compound  symmetry  method  remark  polycrystalline transverse sound velocity [km/s]  Debye temperature Θ_D from the average sound velocity [K]
Sb2OS2  Cmc21  DFT (PBEsol)  -  1.807  219.7
TaMo3Ir8Co4  Cm, no. 8  MACE-MPA-0 (machine-learned potential)  -  3.081  425.8
Sc4Cu5Ag  Amm2, no. 38  MACE-MPA-0 (machine-learned potential)  -  2.613  339.9
Cu2HfSSe2  C2/m, no. 12  DFT (PBEsol)  -  1.898  234.9
Li2AlGaTeSe3  P1  PET-OMat-S (machine-learned potential)  -  2.103  237.2
RbNbI5Cl  P1, no. 1  PET-OMAD-S (machine-learned potential)  -  0.867  86.23
K2Cd2STeSe  Cm, no. 8  DFT (PBEsol)  -  1.410  149.9
Mn3Cr3Fe5Si5  R3m, no. 160  MACE-MPA-0 (machine-learned potential)  -  3.726  552.7
Li4Nb4SO7  Cm, no. 8  MACE-MPA-0+D3(BJ) (machine-learned potential)  -  3.799  574.9
MgCd3HgSeTe4  P1, no. 1  r2SCAN meta-GGA  -  1.583  164.2
Sr3MgCd3La  I4/mmm, no. 139  PET-MAD-S 1.6 (machine-learned potential)  -  1.922  198.9
Ir2Co3Ag  P3m1, no. 156  DFT (PBEsol)  -  2.612  370.7
Cs4K4TeSe3  I4mm, no. 107  DFT (PBEsol)  -  1.329  129.4
Ti4TaNbP2  Amm2, no. 38  MACE-MPA-0 (machine-learned potential)  -  3.171  424.9
Al2Si2SO5  Cm, no. 8  Hartree-Fock  -  5.545  806.1
Y3LuS3O4  Amm2, no. 38  MACE-MPA-0 (machine-learned potential)  -  2.916  375.9
Ca2IrPtSn4  Amm2, no. 38  DFT (PBEsol)  -  2.062  244.1
TaNbW4Mo10  P4/mmm, no. 123  PET-OMAD-S (machine-learned potential)  -  2.721  363.3
Ba5ZnCd5  Amm2, no. 38  PET-OMat-S (machine-learned potential)  -  1.057  106.7
Zr2Rh12AlGa  I4/mmm, no. 139  PET-OMAD-S (machine-learned potential)  -  2.993  411.2
Y2Sc4AsS5  P1, no. 1  r2SCAN meta-GGA  -  3.642  448.5
Ga2AlAsTe2S  Cm, no. 8  DFT (PBEsol)  -  2.237  247.6
Ti7FeCo5  Cm, no. 8  EAM (force field)  doubtful: it relaxed to a cell whose proportions differ from the given one's by over 8%  2.768  380.6
IrRuPt8Ni2Si8  Pm, no. 6  PET-OMat-S (machine-learned potential)  -  2.292  314.6
Ti4Mo2CoNi  I4/mmm, no. 139  SevenNet-l3i5 (machine-learned potential)  -  2.708  372.5
AgAlTeSe  I212121  optPBE-vdW  -  1.733  189.9
CsRbCd2SbAs  Imm2  MACE-MPA-0 (machine-learned potential)  -  1.383  139.6
W4Ta7Mo5  P-43m  EAM (force field)  -  2.534  330.9
Ba5SrZrO8  Immm  DFT (PBEsol)  -  2.808  344.5
Nb4W2Si3Ge  Amm2, no. 38  r2SCAN meta-GGA  -  3.633  482.1
BeCd4Se2S3  C2, no. 5  PET-OMAD-S+D3(BJ) (machine-learned potential)  -  1.998  236.5
Au4SiGeO6  P1, no. 1  MACE-MPA-0 (machine-learned potential)  doubtful: it relaxed to a cell whose proportions differ from the given one's by over 8%  1.406  188.5